Calculated properties

## Al(C2H5)I2(ads) → Al(C2H5)I(ads) + I(ads) on Al/Cu-terminated θ-CuAl2(101)
optB88-vdW//rev-vdW-DF2 results
remark: the same calculation in rev-vdW-DF2 missed its lab check
activation barrier relative to the adsorbed reactant: 0.01 eV
transition-state level on the energy profile, with the gas-phase reactant as zero: -1.87 eV

## Rh(acac)(CO)2* → Rh(acac)(CO)* + CO* on Rh(211) with 5.6 CH3 nm⁻² preadsorbed, 1.78 nm² cell, acac: acetylacetonate
r2SCAN+rVV10//rev-vdW-DF2 results
remark: the same calculation in rev-vdW-DF2 missed its lab check on clean surfaces' barriers; the slab's lower magnetic state isn't used
activation barrier relative to the adsorbed reactant: 0.21 eV
transition-state level on the energy profile, with the gas-phase reactant as zero: -2.76 eV
transition-state destabilization relative to the clean surface, both energies referenced to the gas (positive = less stable): 1.88 eV

## Al(N(CH3)2)3* -> Al(N(CH3)2)2* + N(CH3)2* on Al/Ni-terminated NiAl(110) with 3.7×10¹⁴ PF3 cm⁻² preadsorbed, in-plane cell area 1.64 nm²
RPBE//rev-vdW-DF2 results
remark: the layer rearranges into a higher form than its reference, and a lower one may exist; the reactant is unbound in this method, so this means little
activation barrier relative to the adsorbed reactant: 0.86 eV

## reaction Ir(EtCp)(cod)* → Ir(cyclo[CCH2CH2CHCHCH2CH2CH])(EtCp)* + H* on Ir(211), cod: 1,5-cyclooctadiene
RPBE//rev-vdW-DF2 results
remark: an adsorbate's ring lies on the surface, and has nearly left its metal; the top lies below the separated reactants or products
activation barrier relative to the adsorbed reactant: -0.08 eV

## the reaction HCHO* → HCO* + H* on Ru(0001) precovered with 0.6 cymene per nm², 1.59 nm² cell, cymene: p-cymene
rev-vdW-DF2 results
remark: this method missed its lab check on clean surfaces' barriers
activation barrier relative to the adsorbed reactant: 0.13 eV

## reaction Al(N(CH3)2)3* → Al(N(CH3)2)2* + N(CH3)2* on Al-terminated RuAl(100) precovered with 1.9 Me-amd per nm², 1.61 nm² cell, Me-amd: N,N'-dimethylacetamidinate
RPBE//rev-vdW-DF2 results
remark: the reactant is unbound in this method, so this means little
activation barrier relative to the adsorbed reactant: 0.75 eV

## the reaction Mo((CH3)3CN)2(N(CH3)2)2* → Mo(CH3C(CH2)(CH3)N)((CH3)3CN)(N(CH3)2)2* + H* on Mo(321) precovered with 7.8 O per nm², 1.67 nm² cell
rev-vdW-DF2 results
remark: this method missed its lab check on clean surfaces' barriers; the layer rearranges into a higher form than its reference, and a lower one may exist; it may split as it lands
activation barrier relative to the adsorbed reactant: 0.75 eV

## splitting of surface-bound TiF4 into surface-bound TiF3 and one fluorine adatom on the Si termination of C54-TiSi2(111) precovered with N(CH3)2 at an areal density of 3.7 nm⁻², in-plane cell area 1.36 nm²
RPBE//rev-vdW-DF2 results
remark: the saddle has no imaginary mode on a rigid slab; the surface itself rearranges; the layer rearranges into a higher form than its reference, and a lower one may exist
activation barrier relative to the adsorbed reactant: 1.47 eV
transition-state level on the energy profile, with the gas-phase reactant as zero: 1.49 eV
transition-state destabilization relative to the clean surface, both energies referenced to the gas (positive = less stable): 0.82 eV

## reaction NiCp(NO)* → Ni(Cp)* + NO* on Ni/Si-terminated NiSi(111) precovered with 7.8 Ni per nm², in-plane cell area 1.16 nm²
r2SCAN+rVV10//rev-vdW-DF2 results
remark: the same calculation in rev-vdW-DF2 missed its lab check on clean surfaces' barriers
activation barrier relative to the adsorbed reactant: 0.55 eV
transition-state level on the energy profile, with the gas-phase reactant as zero: -3.28 eV

## HF* to F* + H* step over Si-terminated tetragonal MoSi2(112) pre-covered by F at 16.9 per nm², in-plane cell area 1.24 nm²
rev-vdW-DF2 results
remark: this method missed its lab check on clean surfaces' barriers; the surface itself rearranges; the layer has a lower arrangement that the search missed; the barrier may be too high, as the path starts above the reactants' lowest state; the layer rearranges into a higher form than its reference, and a lower one may exist; may include a further rebuilding of the surface
activation barrier relative to the adsorbed reactant: 1.13 eV

## reaction Al(C2H5)(EtCp)* → Al(C2H5)* + (EtCp)* on Al-terminated Ni2Al3(10-11)
r2SCAN+rVV10//rev-vdW-DF2 results
remark: the same calculation in rev-vdW-DF2 missed its lab check; an adsorbate's ring lies on the surface, and has nearly left its metal; the saddle has no imaginary mode on a rigid slab; the barrier may be too low, as DFT didn't follow the whole path
activation barrier relative to the adsorbed reactant: 0.05 eV

## reaction Hf(N(CH3)2)3(Cp)* → Hf(N(CH3)2)2(Cp)* + N(CH3)2* on Si-terminated HfSi(210) (axes b < c < a)
r2SCAN+rVV10//rev-vdW-DF2 results
remark: the same calculation in rev-vdW-DF2 missed its lab check; DFT didn't follow the whole path
activation barrier relative to the adsorbed reactant: 0.35 eV
transition-state level on the energy profile, with the gas-phase reactant as zero: -1.45 eV

## reaction HfCp(NH)Cl* → HfCpCl* + NH* on Hf/N-terminated HfN(100)
rev-vdW-DF2 results
remark: this method missed its lab check
activation barrier relative to the adsorbed reactant: 2.15 eV

## reaction HCl* → Cl* + H* on Si-terminated IrSi(011) (axes b < a < c) precovered with 8.9 Cl per nm², in-plane cell area 1.57 nm²
optB88-vdW//rev-vdW-DF2 results
remark: the same calculation in rev-vdW-DF2 missed its lab check on clean surfaces' barriers
activation barrier relative to the adsorbed reactant: 0.32 eV
reverse activation energy relative to the separately adsorbed products: 0.93 eV
transition-state destabilization relative to the clean surface, both energies referenced to the gas (positive = less stable): 0.34 eV